r2SCAN run on hexagonal LuAuAl in P-62m finished: lightness (L*) = 79, a* = -1, b* = 7, colour coordinate C* (CIELAB) = 7
r2SCAN run on orthorhombic Mo2Co3Ir3 in Amm2 finished: magnetization M = 0.00 μB/atom
r2SCAN+rVV10 run on KCeSe2 in R-3m finished: onset of opposite-spin states below the top of the valence band = 1.56 eV, energy of the other spin channel's band edge above the conduction band minimum = 0.20 eV
r2SCAN+U run on TlPuO3(SeO3) in P1 finished: shortest Se–O bond length = 1.71 angstrom, shortest Pu–O bond length = 1.77 angstrom, shortest Tl–O bond length = 2.57 angstrom
r2SCAN run on orthorhombic Y2UN3 in Immm finished: theoretical band gap = 0.00 eV
r2SCAN run on orthorhombic LaNiGeSi in Cmcm finished: elastic constant C11 = 171 GPa, elastic constant C12 = 73.1 GPa, elastic constant C13 = 56.9 GPa, elastic constant C22 = 183 GPa, elastic constant C23 = 77.3 GPa, elastic constant C33 = 200 GPa
r2SCAN run on rhombohedral CaNiPd2Ga4 in R-3m finished: imaginary dielectric function ε2 (interband only) at 0.5 eV = 44, imaginary dielectric function ε2 (interband only) at 0.75 eV = 53, imaginary dielectric function ε2 (interband only) at 1 eV = 25, imaginary dielectric function ε2 (interband only) at 1.25 eV = 17, imaginary dielectric function ε2 (interband only) at 1.5 eV = 13, imaginary dielectric function ε2 (interband only) at 2 eV = 11
r2SCAN+U run on monoclinic LaMnF7 in P2_1/c finished: Pugh ratio (K/G) = 1.70, longitudinal elastic wave velocity (vl) = 4.31 km s⁻¹, transverse elastic wave velocity vt = 2.47 km s⁻¹, Debye sound velocity vD = 2.75 km s⁻¹, TD = 334 K, minimum lattice thermal conductivity κ_min = 0.86 W/(m K)
r2SCAN+rVV10 shifted to the HSE06 gap run on NpBr4 in P2/c finished: theoretical absorption onset relative to the band gap = 0.11 eV, direct absorption edge (α = 10 μm⁻¹) = 3.70 eV, direct-transition absorption coefficient α(589 nm) = 0.00 per μm, limiting efficiency of a 0.5-micrometre-thick solar cell based on the direct absorption spectrum = 13.5 %
r2SCAN run on tetragonal ScPd6Au in P4/mmm finished: EFG tensor eigenvalue Vzz for Sc = -1.31 ×10²¹ V/m², asymmetry parameter η of the Sc EFG tensor = 0.00, modulus of the scandium nuclear quadrupole coupling e²Qq/h = 6.99 MHz, max. NQR freq. (Sc) = 1.50 MHz
r2SCAN run on LaMg2Zn3 in P6/mmm finished: bare plasma frequency ωpl = 4.16 eV, RMS Fermi velocity = 5.83 ×10⁵ m/s, λ × ρ0 = 17.4 ×10⁻¹⁶ Ω m², ħω_p,min = 3.99 eV, maximum plasma energy ħω_p = 4.47 eV, ρλ product along the best axis = 15.2 ×10⁻¹⁶ Ω m²
r2SCAN+rVV10 run on monoclinic Bi2WO4(TeO3)2 in C2/c finished: in-plane electron effective mass = 0.97 m_e, m*_DOS (electrons) = 2.2 m_e, effective density of states in the conduction band at 300 K = 8.3e+19 per cm³, ΔE to next CB = 0.11 eV, hole effective mass mh* = 1.9 m_e, effective mass of holes within the layers = 2.5 m_e
r2SCAN run on Sc8CP3Te4 in R-3m finished: E_form = -1.43 eV per atom
r2SCAN run on Y5Cu2Sn in I4/mcm finished: DOS at EF with SOC = 0.90 per eV per atom
r2SCAN run on tetragonal CaCo2As2 in I4/mmm finished: logarithmic volume derivative of the magnetic moment = 0.60, bulk modulus under hydrostatic loading = 89.7 GPa
r2SCAN run on Ta3Mo2Fe in P4/mmm finished: electron occupation of the 5d subshell per tantalum atom = 3.9, DOS-weighted average of E − EF over occupied Ta 5d states = -2.37 eV, electron occupation of the 4d subshell per molybdenum atom = 5.4, DOS-weighted average of E − EF over occupied Mo 4d states = -2.19 eV, electron occupation of the 3d subshell per iron atom = 6.8, DOS-weighted average of E − EF over occupied Fe 3d states = -2.19 eV